Computed values

Task: estimate the r²SCAN+rVV10 result for europium-doped tetragonal ZrO2 (space group P42/nmc) with Eu on 6.25% of its cation sites and compensating vacancies on 1.56% of its O sites (no applied stress, one SQS realization with cell contents Zr30Eu2O63).
Answer: mean Born effective charge on Eu atoms 4.09 e, mean Born effective charge on Zr atoms 5.43 e and mean Born effective charge on O atoms -2.71 e